Calculated properties

GGA-PBEsol run on antiferrodistortive STO, Mg(Ti), sublattice concentration 1/8 (remark: doubtful) finished: M_tot per cell = 0.220 μB, largest on-site spin moment = 0.028 μB
GGA-PBEsol run on Hf2NbTe6, free-standing 2D crystal finished: average DOS within approximately ±0.4 eV of the Fermi level = 0.493 states/eV per atom